DFT results

DFT-PBEsol run on TiAu2 (001) surface (I4/mmm), thickness t = 8.5 Å finished: γ_surf = 1.93 J m-2
EAM (force field) run on MgPb (001) surface (C2/m), thickness t = 16.1 Å finished: γ_surf = 0.54 J m-2
DFT-PBE run on C11b tungsten disilicide (001) surface, thickness t = 7.9 Å finished: γ_surf = 2.42 J m-2
PET-MAD-S 1.6 (machine-learned potential) run on PbCl2-type thorium disulfide (001) surface (Pnma), thickness t = 4.3 Å finished: γ_surf = 0.31 J m-2
SevenNet-0 (machine-learned potential) run on MgZnF4 (100) surface (P-421m), thickness t = 4.7 Å finished: γ_surf = 0.55 J m-2
DFT-PBEsol run on InAlSb2 (11-20) surface (R3m), thickness t = 11.1 Å finished: γ_surf = 0.54 J m-2
RPBE run on Nb2VN3 (100) surface (Pmn21), thickness t = 8.7 Å (remark: doubtful: it includes the strain energy of another functional's geometry) finished: γ_surf = 2.58 J m-2
DFT (LDA) run on In2AlAsSb2 (010) surface (Imm2), thickness t = 19.8 Å finished: γ_surf = 0.54 J m-2
r2SCAN+rVV10 run on CrB-type strontium monosilicide (001) surface, thickness t = 8.1 Å (remark: doubtful: it includes the strain energy of another functional's geometry) finished: γ_surf = 0.82 J m-2
r2SCAN+SOC run on In2GaAlP4 (11-20) surface (P3m1), thickness t = 10.1 Å (remark: doubtful: it includes the strain energy of another functional's geometry) finished: γ_surf = 0.67 J m-2
DFT-r2SCAN run on CuAl4 (001) surface (C2/m), thickness t = 5.9 Å (remark: doubtful: it includes the strain energy of another functional's geometry) finished: γ_surf = 1.11 J m-2
PET-OMAD-S (machine-learned potential) run on Hf3TiNb2N6 (100) surface (C2/m), thickness t = 13.4 Å finished: γ_surf = 1.21 J m-2
PET-OMAD-S (machine-learned potential) run on In2PSb (11-20) surface (P3m1), thickness t = 6.6 Å finished: γ_surf = 0.44 J m-2
PET-OMat-S (machine-learned potential) run on orthorhombic nickel germanide (100) surface, thickness t = 10.8 Å finished: γ_surf = 1.63 J m-2
PET-MAD-S 1.6 (machine-learned potential) run on Sr2MgB2O6 (100) surface (C2/m), thickness t = 7.9 Å finished: γ_surf = 1.05 J m-2
EAM (force field) run on CoAu (110) surface (P4/mmm), thickness t = 9.8 Å finished: γ_surf = 1.41 J m-2
DFT-PBE run on Pb5SeTe4 (R-3m), (11-20) surface, 6.8 Å film (remark: doubtful: it includes the strain energy of another functional's geometry) finished: γ_surf = 0.46 J m-2
SCAN run on SnTiO4 (I41md), (110) surface, 9.5 Å film (remark: doubtful: it includes the strain energy of another functional's geometry) finished: γ_surf = 1.17 J m-2
WC run on Mn2AuAl (110) surface (Pmmm), thickness t = 9.0 Å (remark: doubtful: it includes the strain energy of another functional's geometry) finished: γ_surf = 1.50 J m-2
DFT-PBEsol run on PtNiGeSi (100) surface (Pmn21), thickness t = 5.3 Å finished: γ_surf = 1.61 J m-2
DFT (LDA) run on rammelsbergite (nickel diarsenide), (100) surface plane, thickness t = 7.0 Å finished: γ_surf = 1.67 J m-2
DFT-PBE run on PtPdSi2 (100) surface (Pmn21), thickness t = 10.6 Å (remark: doubtful: it includes the strain energy of another functional's geometry) finished: γ_surf = 1.39 J m-2
MACE-MPA-0 (machine-learned potential) run on bcc iron (001) surface (Im-3m), thickness t = 5.7 Å finished: γ_surf = 2.52 J m-2 [measured: Fe (bcc, Im-3m): mean surface energy = 2.1 J/m²]
r2SCAN+rVV10 run on B3 magnesium oxide (110) surface, thickness t = 8.0 Å (remark: doubtful: it includes the strain energy of another functional's geometry) finished: γ_surf = 1.71 J m-2 [measured: MgO (Fm-3m): mean surface energy = 1 J/m² (298 K)]
DFT-PBE run on SnSiO4 (010) surface (Cmmm), thickness t = 9.8 Å finished: γ_surf = 1.13 J m-2
CHGNet 0.3.0 (machine-learned potential) run on hcp Y (P63/mmc), (10-10) surface, 9.3 Å film finished: γ_surf = 0.65 J m-2
PET-MAD-S 1.6 (machine-learned potential) run on diniobium carbide (11-20) surface (P-3m1), thickness t = 7.8 Å finished: γ_surf = 3.29 J m-2
MACE-MPA-0 (machine-learned potential) run on aluminum tantalate (001) surface (C2/m), thickness t = 12.3 Å finished: γ_surf = 0.77 J m-2
SevenNet-0 (machine-learned potential) run on rhombohedral lanthanum aluminate (11-20) surface (R-3c), thickness t = 8.0 Å finished: γ_surf = 1.18 J m-2
DFT-PBEsol run on zinc silicate (010) surface (Pbam), thickness t = 4.7 Å finished: γ_surf = 1.06 J m-2
PET-MAD-S 1.6 (machine-learned potential) run on HfTiSi4 (010) surface (Amm2), thickness t = 5.4 Å finished: γ_surf = 2.18 J m-2
DFT-PBEsol run on α-GeTe (R3m), (11-20) surface, 12.5 Å film finished: γ_surf = 0.34 J m-2